Formula	Symmetry	Functional	Result
Sr2Rh4Ge3Sb	#115	r²SCAN	number of 4d electrons per rhodium atom in filled states 8.5; centre of gravity of the occupied Rh 4d states with respect to the Fermi energy -2.73 eV; number of 4s electrons per germanium atom in filled states 1.5; centre of gravity of the occupied Ge 4s states with respect to the Fermi energy -9.08 eV; number of 4p electrons per germanium atom in filled states 2.9; centre of gravity of the occupied Ge 4p states with respect to the Fermi energy -3.43 eV
GdPd2Si	Pnma	r²SCAN	number of 5d electrons per gadolinium atom in filled states 2.1; centre of gravity of the occupied Gd 5d states with respect to the Fermi energy -2.91 eV; number of 4f electrons per gadolinium atom in filled states 7.1; centre of gravity of the occupied Gd 4f states with respect to the Fermi energy -5.42 eV; number of 4d electrons per palladium atom in filled states 9.2; centre of gravity of the occupied Pd 4d states with respect to the Fermi energy -3.69 eV
NaLiSeO4	#82	r²SCAN	number of 4p electrons per selenium atom in filled states 1.4; selenium 4p band centre (filled states only, valence band top at zero) -4.76 eV; number of 2p electrons per oxygen atom in filled states 5.0; oxygen 2p band centre (filled states only, valence band top at zero) -1.64 eV
Ba2MgGa4Al3	P-4m2	r²SCAN	number of 3p electrons per aluminum atom in filled states 2.3; centre of gravity of the occupied Al 3p states with respect to the Fermi energy -3.04 eV
HgCdBr4	P-4m2	r2SCAN+rVV10	number of 5d electrons per mercury atom in filled states 10; mercury 5d band centre (filled states only, valence band top at zero) -5.59 eV; number of 4d electrons per cadmium atom in filled states 10; cadmium 4d band centre (filled states only, valence band top at zero) -7.31 eV; number of 4p electrons per bromine atom in filled states 5.6; bromine 4p band centre (filled states only, valence band top at zero) -1.53 eV
ZrTa5Mo6	Immm	r²SCAN	number of 4d electrons per zirconium atom in filled states 3.1; centre of gravity of the occupied Zr 4d states with respect to the Fermi energy -1.79 eV; number of 5d electrons per tantalum atom in filled states 3.9; centre of gravity of the occupied Ta 5d states with respect to the Fermi energy -1.99 eV; number of 4d electrons per molybdenum atom in filled states 5.3; centre of gravity of the occupied Mo 4d states with respect to the Fermi energy -1.86 eV
CoAlSi	P21/m	r²SCAN	number of 3d electrons per cobalt atom in filled states 8.1; centre of gravity of the occupied Co 3d states with respect to the Fermi energy -2.36 eV; number of 3p electrons per aluminum atom in filled states 2.1; centre of gravity of the occupied Al 3p states with respect to the Fermi energy -4.28 eV; number of 3p electrons per silicon atom in filled states 2.8; centre of gravity of the occupied Si 3p states with respect to the Fermi energy -4.73 eV
IrZn3	#59	r²SCAN	number of 5d electrons per iridium atom in filled states 8.6; centre of gravity of the occupied Ir 5d states with respect to the Fermi energy -2.73 eV; number of 3d electrons per zinc atom in filled states 10; centre of gravity of the occupied Zn 3d states with respect to the Fermi energy -7.64 eV
Sr2CuTiSe5	#36	r²SCAN	number of 3d electrons per copper atom in filled states 9.6; centre of gravity of the occupied Cu 3d states with respect to the Fermi energy -2.53 eV; number of 3d electrons per titanium atom in filled states 2.6; centre of gravity of the occupied Ti 3d states with respect to the Fermi energy -2.61 eV; number of 4p electrons per selenium atom in filled states 4.9; centre of gravity of the occupied Se 4p states with respect to the Fermi energy -2.38 eV
BaCaPt4	F-43m	r²SCAN	number of 5p electrons per barium atom in filled states 5.9; centre of gravity of the occupied Ba 5p states with respect to the Fermi energy -13.41 eV; number of 5d electrons per platinum atom in filled states 9.2; centre of gravity of the occupied Pt 5d states with respect to the Fermi energy -3.23 eV
KTl2RhBr6	#14	r2SCAN+rVV10	number of 3p electrons per potassium atom in filled states 6.0; potassium 3p band centre (filled states only, valence band top at zero) -13.03 eV; number of 6s electrons per thallium atom in filled states 1.9; thallium 6s band centre (filled states only, valence band top at zero) -3.78 eV; number of 6p electrons per thallium atom in filled states 0.9; number of 4d electrons per rhodium atom in filled states 7.8
Tl2Pu2TeSe6	#12	r2SCAN+rVV10	number of 6s electrons per thallium atom in filled states 1.9; thallium 6s band centre (filled states only, valence band top at zero) -4.82 eV; number of 6p electrons per thallium atom in filled states 1.0; number of 6d electrons per plutonium atom in filled states 2.0; number of 5f electrons per plutonium atom in filled states 5.3; plutonium 5f band centre (filled states only, valence band top at zero) -0.69 eV